First-principles data

We ran PET-MAD-S 1.6 (machine-learned potential) on Cu2GeO3 in Imm2 and found that its lowest optical-branch frequency at the BZ center (negative for an imaginary mode) is -67.28 cm^-1.